Calculated properties

| Formula | Space group | System | Theory | Remark | Ionization energy [eV] | expt. |
|---|---|---|---|---|---|---|
| indium monotelluride | P6_3/mmc | two-dimensional (2D) nanosheet, 1 monolayer | HSE06 | - | 5.9 | - |
| Mo3Te2Se4 | - | two-dimensional (2D) nanosheet | r2SCAN | - | 5.2 | - |
| MgCd2SeTe2(010) slab | Cm | 4.5-Å-thick slab | LAK | - | 5.9 | - |
| 3R-molybdenum ditelluride | - | two-dimensional (2D) nanosheet, 3L | rVV10 | doubtful | 4.9 | MoTe2 (P63/mmc): ionisation energy = 4.9 eV ((0001) face, photoemission) |
| Ga2SeS | Pmn21 | (100) surface, 5.6 Å film | HSE06@PBE | - | 6.0 | - |
| indium(III) arsenide | - | (110) surface slab, roughly 13 angstroms thick | r2SCAN+D3(BJ)-ATM | - | 5.1 | - |
| Ca2Zn2S3Se(11-20) slab | P3m1 | 6.3-Å-thick slab | r2SCAN | - | 5.4 | - |
| Ge3STe2(010) slab | Cm | 6.1-Å-thick slab | PBEsol | - | 4.7 | - |
| zinc metastannate(100) slab | C2/m | 12.6-Å-thick slab | HSE06@PBE | - | 7.6 | - |
| BiSbS3 | - | two-dimensional (2D) nanosheet | HSE06@PBE | doubtful | 6.1 | - |
| WMoTe4 | Cm | two-dimensional (2D) nanosheet, 1 monolayer | r2SCAN+rVV10 | - | 5.0 | - |
| β-gallium(II) selenide | - | two-dimensional (2D) nanosheet, 1 monolayer | LDA | - | 6.1 | GaSe (phase not stated): ionisation energy = 5.4 eV |
| InGaPAs(11-20) slab | P3m1 | 6.2-Å-thick slab | PBE | - | 5.4 | - |
| Mg3Zn2O5 | I4/mmm | (110) surface, 8.5 Å film | WC | - | 4.6 | - |
| Ga3P2As | Cm | (010) surface, 5.8 Å film | LDA | - | 5.5 | - |
| Hf2Zr3S10 | C2/m | two-dimensional (2D) nanosheet, 2L | r2SCAN | - | 6.7 | - |